Computed values

Calculations on rhombohedral CSi9 (No. 160) with PBE yield a N(E) within ~0.2 eV of E_F of 0.050 states/eV per atom. Calculations on monoclinic NiSbTe4 (No. 10) (biaxially strained by +1.6% in the (010) plane) with LDA yield a N(E) within ~0.2 eV of E_F of 0.590 states/eV per atom, an elastic strain energy of 3.942 meV per atom and a ⟨σ_∥⟩ (tension positive) of 1.464 GPa.